DFT results

At the r²SCAN level, an In atom (neighbours O at 2.02, 2.11, 2.20 and 2.22 Å; nearest metal Zn at 2.77 Å; 1.6 Å from the defect) with the most spin in its sphere at an O vacancy (charge +1; the missing O was bonded to 2 In and 1 Zn; nearest metals In at 1.6 Å, Zn at 2.1 Å, In at 2.5 Å, In at 2.6 Å and Zn at 2.7 Å) in amorphous indium-zinc oxide (5:1 In:Zn) (remark: not checked against measurements; a learned potential made the glass; it may ionize in a larger cell; this method's Ga and In couplings were 30 to 70% too small in two measured radicals; the isotropic part lacks core polarization; this form is never the stable one in HSE06) shows an isotropic ¹¹⁵In HFCC of 1751 MHz, a smallest-magnitude principal value of the ¹¹⁵In hyperfine tensor of 1693 MHz, a ¹¹⁵In HFCC (intermediate-magnitude principal component) of 1700 MHz and an A_max(¹¹⁵In) (hyperfine principal value of largest magnitude) of 1861 MHz. According to B3LYP-D4/C-PCM, Si(SiH3)3-Br in water (before any attack on the bond shown by the dash) has a r(Si–Br_leaving) of 2.303 Å.